First-principles data

Within r²SCAN, the Si$_{\mathrm{i}}$ defect in Si (charge +2, Td symmetry, atom: the defect's Si, with 10 Si as neighbours) is found to have an on-site force constant along the stiffest axis (all other atoms fixed) of 6.02 eV/Å², an on-site force constant along the intermediate principal axis (all other atoms fixed) of 6.00 eV/Å² and a self-force constant along the softest principal axis with the rest of the lattice frozen of 5.98 eV/Å².

The N$_{\mathrm{C}}$ defect in 4H-SiC (space group P6$_{3}$mc) (4H polytype, charge +1, C3v symmetry, atom: the defect's N, with 4 Si as neighbours) was studied in r²SCAN, where its on-site force constant along the stiffest axis (all other atoms fixed) equals 18.5 eV/Å², its on-site force constant along the intermediate principal axis (all other atoms fixed) equals 18.4 eV/Å² and its self-force constant along the softest principal axis with the rest of the lattice frozen equals 18.3 eV/Å².